DFT results

rev-vdW-DF2 gives the reaction Al(CH3CH(CH2)CH3)(EtCp)* → Al(CH3CH(CH2)CH3)* + (EtCp)* on Al/Ni-terminated NiAl(110) (remark: this method missed its lab check) an activation energy from the adsorbed reactant of 0.39 eV.

r²SCAN+rVV10//rev-vdW-DF2 gives CH₃CH(CH₃)CH₂CH(CH₃)CH₃* → CH₃CH(CH₃)CH₂C(CH₃)CH₃* + H* on Ru(10-15) (remark: the same calculation in rev-vdW-DF2 missed its lab check) an activation energy from the adsorbed reactant of 0.67 eV and a transition-state energy relative to the gas-phase reactant of -0.80 eV.

optB88-vdW//rev-vdW-DF2 predicts that the dissociation of adsorbed W(CO) into adsorbed W and adsorbed CO on the Si-terminated (112) surface of tetragonal WSi₂ (remark: the same calculation in rev-vdW-DF2 missed its lab check; the top lies below the separated reactants or products) has an activation energy from the adsorbed reactant of 1.23 eV.

RPBE//rev-vdW-DF2 gives the reaction CHNH* → CH* + NH* on Al/Sc-terminated Al3Sc(111) an activation energy from the adsorbed reactant of 0.82 eV.

r²SCAN+rVV10//rev-vdW-DF2 gives the surface reaction SiI₂N(C(CH₃)(NCH₃))(CH₃)(ads) → Me-amd(ads) + SiI₂(ads) on IrSi(011) (Si termination, b < a < c) (Me-amd: N,N'-dimethylacetamidinate) (remark: the same calculation in rev-vdW-DF2 missed its lab check) an activation energy from the adsorbed reactant of 0.65 eV.

RPBE//rev-vdW-DF2 predicts that CHOH(ads) → COH(ads) + H(ads) on Si-terminated PtSi(011) (axes b < a < c) has an activation energy from the adsorbed reactant of 1.61 eV.

rev-vdW-DF2 predicts that the reaction Mo(CH3C(CH2)(CH3)N)((CH3)3CN)(N(CH3)2)2* → Mo((CH3)3CN)(N(CH3)2)2* + CH3C(CH2)(CH3)N* on Si-terminated tetragonal MoSi2(112) (remark: this method missed its lab check; the barrier may be far too high, as the path may not begin at the reactant's lowest pose) has an activation energy from the adsorbed reactant of 1.47 eV.

optB88-vdW//rev-vdW-DF2 predicts that Ti(CH₃)F₃(a) → TiF₃(a) + CH₃(a) at the Al-terminated Al₃Ti(110) surface (remark: the same calculation in rev-vdW-DF2 missed its lab check) has an activation energy from the adsorbed reactant of 0.95 eV.

r²SCAN+rVV10//rev-vdW-DF2 predicts that CH₃C(CH)OH* → CH₃C(CH)O* + H* on the Si-terminated CoSi₂(111) surface (remark: the same calculation in rev-vdW-DF2 missed its lab check) has an activation energy from the adsorbed reactant of 0.52 eV.

optB88-vdW//rev-vdW-DF2 gives the reaction SiHN(CH3)2* → SiN(CH3)2* + H* on Mo(110) (remark: the same calculation in rev-vdW-DF2 missed its lab check) an activation energy from the adsorbed reactant of 0.03 eV.

optB88-vdW//rev-vdW-DF2 gives the reaction W((CH3)3CN)(N(CH3)2)2* → W(N(CH3)2)2* + (CH3)3CN* on W(110) (remark: the same calculation in rev-vdW-DF2 missed its lab check) an activation energy from the adsorbed reactant of 1.00 eV.

RPBE//rev-vdW-DF2 gives the splitting of an adsorbed CCCC molecule into 2 C2 adspecies on Rh(111) an activation energy from the adsorbed reactant of 1.52 eV.

optB88-vdW//rev-vdW-DF2 gives CHCHCHCHC* → CHCHCCHC* + H* on Co(0001) (remark: the same calculation in rev-vdW-DF2 missed its lab check) an activation energy from the adsorbed reactant of 0.66 eV.

optB88-vdW//rev-vdW-DF2 predicts that CH₃OH(a) → CH₃(a) + OH(a) at the Si-terminated NiSi₂(111) surface (remark: the same calculation in rev-vdW-DF2 missed its lab check) has an activation energy from the adsorbed reactant of 0.80 eV and a transition-state energy relative to the gas-phase reactant of 0.31 eV.

rev-vdW-DF2 gives Ti(NH₃)F(a) → Ti(NH₂)F(a) + H(a) on TiN(100)-N/Ti (remark: this method missed its lab check) an activation energy from the adsorbed reactant of 0.45 eV.

rev-vdW-DF2 gives SiCl₂F₂* → SiCl₂F* + F* on the Si-terminated TaSi₂(10-12) surface (remark: this method missed its lab check; the saddle is mainly another motion than the bond's breaking) an activation energy from the adsorbed reactant of 0.69 eV and a transition-state energy relative to the gas-phase reactant of 0.36 eV.

r²SCAN+rVV10//rev-vdW-DF2 gives the reaction Ta(NH2)(Cp)* → Ta(Cp)* + NH2* on N-terminated ε-TaN(10-11) (remark: the same calculation in rev-vdW-DF2 missed its lab check) an activation energy from the adsorbed reactant of 0.61 eV.

RPBE//rev-vdW-DF2 gives the *SiHOCH(CH₂N(CH₃)₂)(CH₃) → *dmap + *SiH step on copper (111) (dmap: 1-dimethylamino-2-propoxide) an activation energy from the adsorbed reactant of 1.43 eV.

RPBE//rev-vdW-DF2 gives the reaction cyclo[CH(SiH)CHCHCHCH]* → (Cp)* + SiH* on Ni/Si-terminated NiSi(010) (axes b < a < c) an activation energy from the adsorbed reactant of 0.61 eV.

rev-vdW-DF2 gives AlCl₄(a) → AlCl₃(a) + Cl(a) on IrAl(110)-Al/Ir (remark: this method missed its lab check; an earlier saddle may be higher) an activation energy from the adsorbed reactant of 0.22 eV.

optB88-vdW//rev-vdW-DF2 predicts that CH₂NC(CH₃)NC* → CHNC(CH₃)NC* + H* on Ni(111) (remark: the same calculation in rev-vdW-DF2 missed its lab check) has an activation energy from the adsorbed reactant of 0.62 eV.

r²SCAN+rVV10//rev-vdW-DF2 gives SiH₂I* → SiHI* + H* on the Si-terminated NbSi₂(10-12) surface (remark: the same calculation in rev-vdW-DF2 missed its lab check; a bond is so stretched that an adsorbate may be little more than its pieces; further bonds break past the saddle) an activation energy from the adsorbed reactant of 0.17 eV.

RPBE//rev-vdW-DF2 predicts that the surface reaction AlH(CH₃)Br* → AlH(CH₃)* + Br* on the Al-terminated γ-TiAl(110) surface has an activation energy from the adsorbed reactant of 0.16 eV and a transition-state energy relative to the gas-phase reactant of -1.06 eV.

r²SCAN+rVV10//rev-vdW-DF2 predicts that CHCHCHCHCHO* → CHCHCHCCHO* + H* on Ir(111) (remark: the same calculation in rev-vdW-DF2 missed its lab check) has an activation energy from the adsorbed reactant of 0.44 eV.

optB88-vdW//rev-vdW-DF2 predicts that the reaction Mo(NH2)F2* → Mo(NH2)F* + F* on Mo/N-terminated β-Mo2N(001) (remark: the same calculation in rev-vdW-DF2 missed its lab check) has an activation energy from the adsorbed reactant of 0.40 eV.

RPBE//rev-vdW-DF2 gives CH₃CH₂CH* → CH₃CH₂C* + H* on the Al-terminated Al₃Ta(110) surface an activation energy from the adsorbed reactant of 1.05 eV.

RPBE//rev-vdW-DF2 gives SiH₃SiH₂SiH₂* decomposition to SiH₂SiH₂* and SiH₃* over the Si-terminated (210) facet of TiSi (lattice parameters ordered b < c < a) (remark: an adsorbate has partly split) an activation energy from the adsorbed reactant of 0.55 eV.

r²SCAN+rVV10//rev-vdW-DF2 gives the reaction Cu(acac)2* → Cu(acac)* + acac* on Al-terminated θ-CuAl2(001) precovered with 2.7 C2H5 per nm² (1.83 nm² cell, acac: acetylacetonate) (remark: the same calculation in rev-vdW-DF2 missed its lab check on clean surfaces' barriers; the surface itself rearranges; a bond is so stretched that an adsorbate may be little more than its pieces; it may split as it lands; the saddle has no imaginary mode on a rigid slab) an activation energy from the adsorbed reactant of 0.50 eV.